Simulation summary

According to DFT-r2SCAN, HgMnPoO6 (space group P312) has a calculated E_gap of 0.63 eV.
According to DFT-r2SCAN, Ba6Ag5Bi (space group Immm) has a Ba 5p orbital occupancy per atom of 6.0, a barium 5p band centre (filled states only, Fermi level at zero) of -14.42 eV, an Ag 4d orbital occupancy per atom of 9.9, a silver 4d band centre (filled states only, Fermi level at zero) of -4.80 eV, a Bi 6s orbital occupancy per atom of 1.9 and a bismuth 6s band centre (filled states only, Fermi level at zero) of -10.43 eV.
According to r²SCAN+U, RbMnP3O9 (space group Pnma) has a calculated Eg (direct) of 4.44 eV.
According to DFT-r2SCAN, NiCu3Al6 (space group P3m1) has a K0 of 125 GPa.
At the DFT-r2SCAN level, La2Pt6Si (space group C2/m) shows a R at λ = 450 nm of 50 %, a R at λ = 550 nm of 55 %, a R at λ = 633 nm of 59 % and a R at λ = 650 nm of 59 %.
At the DFT-r2SCAN level, Fr2CuF6 (space group I4/mmm) shows a depth of the opposite-spin VBM below the overall VBM of 0.65 eV and an onset of opposite-spin states above the bottom of the conduction band of 0.53 eV.
According to r²SCAN+rVV10, Tl4SbBr7 (space group C2/m) has a main component Vzz of the EFG tensor at Sb of 7.74 ×10²¹ V/m², an EFG asymmetry parameter η at the Sb site of 0.67, a magnitude of the Sb quadrupole coupling constant of 102 MHz and a highest nuclear quadrupole resonance frequency of antimony of 28.4 MHz.
According to DFT-r2SCAN, Ti2Au3Al (space group P2/m) has an Au–Al nearest-neighbor distance of 2.67 Å, a Ti–Au nearest-neighbor distance of 2.73 Å and a NN Ti–Ti separation of 2.84 Å.
At the DFT-r2SCAN level, Ca3Cu6Al2 (space group Im-3m) shows an E_f of -0.19 eV atom⁻¹.
According to DFT-r2SCAN, Nb3VRu2 (space group Cmmm) has a product of resistivity and electron mean free path along the least favourable axis of 19.9 ×10⁻¹⁶ Ω m².
At the DFT-r2SCAN level, Hf3Cr2Ga6 (space group Pmmn) shows a PDOS(EF) of hafnium 5d orbitals per eV per atom of Hf of 0.76, a PDOS(EF) of chromium 3d orbitals per eV per atom of Cr of 0.74, a PDOS(EF) of gallium 4s orbitals per eV per atom of Ga of 0.028 and a PDOS(EF) of gallium 4p orbitals per eV per atom of Ga of 0.20.
According to DFT-r2SCAN, CdPt3O6 (space group Cmmm) has a second-order elastic constant C11 of 382 GPa, a second-order elastic constant C12 of 184 GPa, a second-order elastic constant C13 of 129 GPa, a second-order elastic constant C22 of 353 GPa, a second-order elastic constant C23 of 157 GPa and a second-order elastic constant C33 of 318 GPa.